DFT results

Crystal & Symmetry & Method & Calculated direct–fundamental quasiparticle gap difference (G₀W₀, electron–hole interaction neglected) [eV] \\
\hline
Bi2Mg4O9 & P-3c1 & G0W0@r2SCAN & 0.03 \\
La2MoO6 & I-42m & G0W0@r2SCAN & 0.24 \\
BaIn2C2 & P-3m1 & G0W0@r2SCAN & 0.00 \\
Ag3AsSe4 & Pmn21 & G0W0@r2SCAN & 0.07 \\
C7H4OClF & P2_1/c & G0W0@r2SCAN & 0.04 \\